Hf4NbVGe4 (hafnium niobium vanadium germanide) [P4/m] | GGA-PBEsol | longitudinal speed of sound in a polycrystal: 5.155 km/s | transverse speed of sound in a polycrystal: 3.027 km/s | elastic Debye temperature: 386.5 K